Computed values

Q: What does transition-state theory on rev-vdW-DF2//r²SCAN+rVV10 give for the reaction Ti(NMe2)4 → Ti(NMe2)3* + NMe2* (Ti(NMe2)4 = tetrakis(dimethylamido)titanium) on amorphous HfO2 with 6.7 OH/nm² (10 Pa gas pressure, 1.19 nm² cell) (remark: this method missed its lab check on sticking probabilities; a lower path may exist; includes a rearrangement of the surface; one patch of a glass that a learned potential made; the product can fall back, so it assumes a further step that takes 1 s; with estimated vibrations)?
A: The log10 of the site-normalised net rate (s⁻¹) at 150 °C, parallel reactions not considered is -15.8, the log10 of the site-normalised net rate (s⁻¹) at 250 °C, parallel reactions not considered is -16.4, the log10 of the site-normalised net rate (s⁻¹) at 350 °C, parallel reactions not considered is -16.8 and the log10 of the site-normalised net rate (s⁻¹) at 450 °C, parallel reactions not considered is -17.1.

Task: estimate the transition-state theory on HSE06-D3(BJ)//r²SCAN+rVV10 result for the reaction OH* + EtSH → SEt* + H2O (EtSH = ethanethiol) on amorphous Al2O3 with 7.2 OH per nm² (1.11 nm² cell, gas at 10 Pa) (remark: r2SCAN+rVV10 missed its lab check on sticking probabilities; an unconfirmed saddle; one patch of a glass that a learned potential made; other bonds change too; the slab has a lower form; with estimated vibrations).
Answer: log10 of the site-normalised net rate (s⁻¹) at 150 °C, parallel reactions not considered -6.6, log10 of the site-normalised net rate (s⁻¹) at 250 °C, parallel reactions not considered -4.7, log10 of the site-normalised net rate (s⁻¹) at 350 °C, parallel reactions not considered -3.5 and log10 of the site-normalised net rate (s⁻¹) at 450 °C, parallel reactions not considered -2.6

Task: estimate the transition-state theory on rev-vdW-DF2//r²SCAN+rVV10 result for the reaction [C2H3O2]* + Ru(EtCp)(dmpd) → dmpd* + [C2H3O2]Ru(EtCp)* (Ru(EtCp)(dmpd) = (2,4-dimethylpentadienyl)(ethylcyclopentadienyl)ruthenium) at a full inhibitor layer of acetic acid (bound by AcOH + OH* → C2H3O2* + H2O; 3.4 per nm²) on amorphous SiO2 with 4.1 OH/nm² (10 Pa gas pressure, 1.45 nm² cell) (remark: not checked against measurements; a higher saddle may lie on the way; crowded by its periodic images; from a constrained structure, not a true saddle; one patch of a glass that a learned potential made; the slab has a lower form; with estimated vibrations).
Answer: log10 of the site-normalised net rate (s⁻¹) at 150 °C, parallel reactions not considered -31.0, log10 of the site-normalised net rate (s⁻¹) at 250 °C, parallel reactions not considered -25.4 and log10 of the site-normalised net rate (s⁻¹) at 350 °C, parallel reactions not considered -21.6

Q: What does transition-state theory on optB88-vdW//r²SCAN+rVV10 give for the reaction RuO4 → RuO3* + O* at a full inhibitor layer of ethanol (bound by EtOH → C2H5O* + ½ H2; 5.7 per nm²) on bare Ru(0001) (1.57 nm² cell, gas at 10 Pa) (remark: not checked against measurements; a higher saddle may lie on the way; from a constrained structure, not a true saddle; its electronic state is in doubt; the adsorbed precursor is ionized, so this holds only at about one per cell; the inhibitors move aside, over an unknown barrier; with estimated vibrations)?
A: The log10 of the site-normalised net rate (s⁻¹) at 150 °C, parallel reactions not considered is 4.3, the log10 of the site-normalised net rate (s⁻¹) at 250 °C, parallel reactions not considered is 4.3 and the log10 of the site-normalised net rate (s⁻¹) at 350 °C, parallel reactions not considered is 4.2.

Q: What does transition-state theory on rev-vdW-DF2//r²SCAN+rVV10 give for the reaction Ru(tmm)(CO)3 → Ru(tmm)(CO)2* + CO (Ru(tmm)(CO)3 = tricarbonyl(trimethylenemethane)ruthenium) at a full inhibitor layer of methanesulfonic acid (bound by MeSO3H + NH2* → CH3SO3* + NH3; 3.4 per nm²) on amorphous Si3N4 with 4.3 NH2 and 4.3 NH per nm² (1.16 nm² cell, gas at 10 Pa) (remark: not checked against measurements; from a constrained structure, not a true saddle; its edge-sharing tetrahedra may be unusually reactive; one patch of a glass that a learned potential made; the final products' energy is unknown; the slab has a lower form; with estimated vibrations)?
A: The log10 of the site-normalised net rate (s⁻¹) at 150 °C, parallel reactions not considered is -42.8, the log10 of the site-normalised net rate (s⁻¹) at 250 °C, parallel reactions not considered is -34.7 and the log10 of the site-normalised net rate (s⁻¹) at 350 °C, parallel reactions not considered is -29.1.

Task: estimate the transition-state theory on rev-vdW-DF2//r²SCAN+rVV10 result for the reaction RuO4 → RuO3* + O* at a full inhibitor layer of trichloro(propyl)silane (bound by Si(nPr)Cl3 → SiC3H7Cl2* + Cl*; 2.0 per nm²) on clean Cu(111) (10 Pa gas pressure, 1.48 nm² cell) (remark: not checked against measurements; from a constrained structure, not a true saddle; the inhibitors move aside, over an unknown barrier; the rate leaves out the wait in a deeper state, so may be far too fast; the top may be a constrained point on the way into the layer; with estimated vibrations).
Answer: log10 of the site-normalised net rate (s⁻¹) at 150 °C, parallel reactions not considered 1.8, log10 of the site-normalised net rate (s⁻¹) at 250 °C, parallel reactions not considered 1.5 and log10 of the site-normalised net rate (s⁻¹) at 350 °C, parallel reactions not considered 1.4

Task: estimate the transition-state theory on optB88-vdW//r²SCAN+rVV10 result for the reaction [C2H5O]* + Mo(CO)6 → [C2H5O]Mo(CO)5* + CO at a full inhibitor layer of ethanol (bound by EtOH → C2H5O* + ½ H2; 6.7 per nm²) on clean W(110) (10 Pa gas pressure, 1.48 nm² cell) (remark: not checked against measurements; from a constrained structure, not a true saddle; the final products' energy is unknown; with estimated vibrations).
Answer: log10 of the site-normalised net rate (s⁻¹) at 150 °C, parallel reactions not considered -55.2, log10 of the site-normalised net rate (s⁻¹) at 250 °C, parallel reactions not considered -45.1 and log10 of the site-normalised net rate (s⁻¹) at 350 °C, parallel reactions not considered -38.3

Task: estimate the transition-state theory on optB88-vdW//r²SCAN+rVV10 result for the reaction C3H9Si* + H2 → C3H10Si + H* at a full inhibitor layer of (dimethylamino)trimethylsilane (bound by SiMe3(NMe2) → SiC3H9* + C2H6N*; 1.3 per nm²) on bare C54-TiSi2(001) (1.57 nm² cell, gas at 10 Pa) (remark: r2SCAN+rVV10 missed its lab check on layers' densities and losses; a higher saddle may lie on the way; the slab has a lower form).
Answer: log10 of the site-normalised net rate (s⁻¹) at 150 °C, parallel reactions not considered -1.5, log10 of the site-normalised net rate (s⁻¹) at 250 °C, parallel reactions not considered -0.7, log10 of the site-normalised net rate (s⁻¹) at 350 °C, parallel reactions not considered -0.2 and log10 of the site-normalised net rate (s⁻¹) at 450 °C, parallel reactions not considered 0.1

Q: What does transition-state theory on ωB97M-V//r²SCAN+rVV10 give for the reaction O-H* + HfCl4 → O-HfCl3* + HCl at a full inhibitor layer of bis(dimethylamino)dimethylsilane (bound by SiMe2(NMe2)2 + H* → SiC4H12N* + C2H7N; 2.3 per nm²) on hydroxylated m-ZrO2(-111) with 4.5 × 10¹⁴ bridging OH/cm² (10 Pa gas pressure, 1.33 nm² cell) (remark: not checked against measurements; a higher saddle may lie on the way; from a constrained structure, not a true saddle; other bonds change too; the reference layer relaxed to a lower form; the true top may be higher; with estimated vibrations)?
A: The log10 of the site-normalised net rate (s⁻¹) at 150 °C, parallel reactions not considered is -27.7, the log10 of the site-normalised net rate (s⁻¹) at 250 °C, parallel reactions not considered is -22.5 and the log10 of the site-normalised net rate (s⁻¹) at 350 °C, parallel reactions not considered is -18.9.